Calculated properties

r2SCAN+rVV10 predicts that one Ne atom in phosphosilicate glass with one P to eight Si (modelled as Si32P4O74) (at one cell's bottleneck, in a ring of 5 Si, 1 P and 6 O atoms, centred 2.13 Å from the nearest atom of the undisturbed glass, closest contact Ne to O 2.40 Å, at the transition state) (remark: the glass is a bond-switching model) has a net Bader charge of the neon atom of -0.03 e, a Δr_max of the host atoms of 0.33 angstrom and a ΔE_strain of the amorphous host of 0.19 eV.
r2SCAN+rVV10 gives the reaction O-HfCl3* + H2Se → O-HfCl2(SeH)* + HCl (co-reactant's ligand exchange; following O-H* + HfCl4 → O-HfCl3* + HCl; the grafted Hf is bonded to one O and one OH of the surface) on α-cristobalite SiO2(101) with 4.9 single silanols per nm² (1.63 nm² cell) (remark: not checked against measurements) an adsorption energy before reaction, E(adsorbed) − E(separated) of -0.51 eV, a reaction energy with both reactants and products at infinite separation of 0.61 eV, a reaction energy from separated reactants to separated products, best site found of 0.54 eV, an energy of the adsorbed products relative to the separated reactants, before desorption of 0.26 eV and a desorption energy of the volatile product of 0.35 eV.
HSE predicts that Cr(Hf) in triclinic ordered Hf0.5Zr0.5O2 (P-1, triclinic) (ordered alloy, chemical potentials referenced to the elemental phases) (remark: a hybrid suits this metal reservoir poorly; not checked against measurements) has a defect formation energy ΔHD,q (q = -2, EF = EV) of 12.41 eV.
transition-state theory on r2SCAN+rVV10 gives tricarbonyl(trimethylenemethane)ruthenium adsorbed on a full inhibitor layer of N,N-dimethylaniline (bound by PhNMe2 → C8H10N* + ½ H2; 2.2 per nm²) on clean TiN(100) (lateral cell area 1.78 nm², under 10 Pa of gas) (remark: not checked against measurements; its electronic state is in doubt; with estimated vibrations) a log10 of the equilibrium site occupancy (fraction of sites) by the intact molecule at 250 °C, neglecting reactions of -8.8.
scalar-relativistic MP2 gives an isolated system of one neutral rubidium atom and one neutral platinum atom (most stable electronic state found, E = 0 for the dissociated atoms) (remark: not checked against measurements) a potential energy of interaction with the atoms 0.5 Å apart of 3377.1 eV, a potential energy of interaction with the atoms 0.6 Å apart of 1796.2 eV, a potential energy of interaction with the atoms 0.7 Å apart of 1037.3 eV, a potential energy of interaction with the atoms 0.8 Å apart of 625.9 eV, a potential energy of interaction with the atoms 0.9 Å apart of 382.1 eV and a potential energy of interaction with the atoms 1 Å apart of 234.9 eV.
rev-vdW-DF2 gives Pt-site Co in free-standing 1T-PtSe2 single layer (remark: its spin or shape changed in this method; not checked against measurements) a formation energy when neutral (from hcp Co and fcc Pt) of 0.88 eV.
r²SCAN predicts that Si segregated at the Σ7 (21-30)[0001] symmetric tilt grain boundary in hcp Ru (0.61 nm² per solute atom) (remark: not checked against measurements; the host has moments that may be an artifact) has a solute segregation energy at the fracture surface, lowest-energy site of both surfaces, relative to a substitutional site in bulk Ru (negative means attraction to the surface) of -1.92 eV.
HSE predicts that P(i) in diamond cubic Si (Fd-3m, cubic) (remark: a lower state may be missing; this method missed its lab check) has a highest stable charge q of 1 e and a lowest thermodynamically stable charge state of -1 e.
HSE predicts that V_O near the orthorhombic Hf0.5Zr0.5O2(100)/amorphous SiO2 interface (interface 2 + 1.8 Å into o-Hf0.5Zr0.5O2, 1 hafnium + 2 zirconium neighbours) (remark: one site in one model) has a total spin moment in charge state -1 of 1 μB, a shortest distance between Zr atoms on opposite sides of the vacancy, charge state -1 of 3.19 angstrom and a Hirshfeld spin on the main spin-bearing atom, Zr, q = -1 of 0.28 μB.
LAK + Landauer transport gives interstitial C solute atom at the Σ27 asymmetric grain boundary of bcc W, (1 -4 1)/(-11 -4 5), 35.4° (site ranked 3 of 77 by stability with a machine-learned interatomic potential (1 = most stable), 0.78 solute atoms/nm²) (remark: the same calculation in r2SCAN missed its lab check on pure metals' clean boundaries; the solute changed the boundary's structure) an increase in resistance-area product over the clean boundary of 0.090 fΩ m², an area-normalized resistance of 1.75 fΩ m², a mean electron reflection probability for incidence from the (1 -4 1) grain of 57.5 %, a mean electron reflection probability for incidence from the (-11 -4 5) grain of 55.8 % and a ballistic Landauer conductance per unit area of 0.3246 ×10¹⁵ S/m².
HSE06 ΔSCF on r2SCAN+rVV10 geometries gives a C atom (bonded to H and 2 C; one of 2 alike) of gaseous bis(acetylacetonato)platinum (Pt(acac)2) (single molecule in vacuum) (remark: its lab check passed, but lacked some of these elements) a C 1s binding energy (referenced to the vacuum level, calibrated to one measured line) of 289.60 eV and a C 1s CLS relative to C coordinated to 4 H in an isolated CH4 molecule of -1.24 eV.
HSE06//r2SCAN+rVV10 predicts that initially bare Ge(100), with buckled dimers (p(2×2)), after adsorbing 1.6 N per nm² (1.28 nm² cell) (remark: a rebuilt layer, which a real surface needn't reach; r2SCAN+rVV10 missed its lab check on level shifts) has a vacuum level shift relative to the unmodified surface, referenced to the electrostatic potential deep in the slab of -0.04 eV.